Simulation summary

Q: What does r²SCAN give for MgFe6Ge6 (P6/mmm)?
A: The calculated band gap is 0.00 eV.

Task: estimate the AM05 result for the (111) L12 Cu3Zn surface (t_film = 8.4 Å).
Answer: calculated band gap 0.00 eV

Q: What does HISS give for NbW5Mo4 (P4/mmm)?
A: The calculated band gap is 0.00 eV.

Q: What does GW (G0W0 from r2SCAN) give for the (11-20) disodium diselenide surface (P63/mmc) (t_film = 4.7 Å)?
A: The calculated band gap is 3.76 eV.

Task: estimate the HSE result for the (110) BaCa8Sr4 surface (C2/m) (t_film = 10.3 Å).
Answer: calculated band gap 0.00 eV

Q: What does r²SCAN give for the (110) surface of La2ZnIn (P4/mmm) (8.0 Å film)?
A: The calculated band gap is 0.00 eV.

Q: What does GGA-PBEsol give for CoIr2Ru (I4/mmm)?
A: The calculated band gap is 0.00 eV.

Task: estimate the HSE result for AsIn6N2PSb2 (Cm).
Answer: calculated band gap 0.00 eV

Task: estimate the HSE result for the (10-10) Cu2Pt surface (P-3m1) (t_film = 11.6 Å).
Answer: calculated band gap 0.00 eV

Task: estimate the HSE12s result for the (010) CoNb2Si2 surface (C2/m) (t_film = 3.7 Å).
Answer: calculated band gap 0.00 eV

Task: estimate the HISS result for the (11-20) S2TeZn3 surface (P3m1) (t_film = 4.0 Å).
Answer: calculated band gap 4.10 eV

Q: What does vdW-DF-C09 give for the (001) Cu4Hf2Ni3 surface (C2/m) (t_film = 18.1 Å)?
A: The calculated band gap is 0.00 eV.

Q: What does GGA-PBEsol give for the (110) AuCaLaZn surface (F-43m) (t_film = 10.3 Å)?
A: The calculated band gap is 0.00 eV.

Task: estimate the HSE06+D3(BJ) result for a two-dimensional (2D) nanosheet of Cl3LiZn (Cmc21) (3-layer-thick film).
Answer: calculated band gap 6.04 eV

Q: What does HSE give for As7BiSe12 (Pm)?
A: The calculated band gap is 1.17 eV.

Task: estimate the HISS result for the (111) surface of L12 MnPd3 (Pm-3m) (4.4 Å film).
Answer: calculated band gap 0.00 eV

Q: What does HSE give for OS5Si2Sr2 (I4/mmm)?
A: The calculated band gap is 0.00 eV.

Task: estimate the HSE12s result for UIrSn (P-62m).
Answer: calculated band gap 0.00 eV

Task: estimate the LDA result for the (100) AsNi5Zn2 surface (I4/mmm) (t_film = 3.6 Å).
Answer: calculated band gap 0.00 eV

Q: What does HSE give for the (110) CaNRh surface (P4/mmm) (t_film = 10.1 Å)?
A: The calculated band gap is 0.00 eV.

Task: estimate the HISS+SOC result for the (010) double perovskite La2MgO6Zr surface (t_film = 5.8 Å).
Answer: calculated band gap 5.00 eV

Task: estimate the MS2 result for O4OsRb2 (I-42m).
Answer: calculated band gap 1.39 eV

Task: estimate the SCAN result for BiInO2 (R-3m).
Answer: calculated band gap 0.00 eV

Q: What does HSE give for the (100) HfScSn surface (P4/nmm) (t_film = 6.3 Å)?
A: The calculated band gap is 0.00 eV.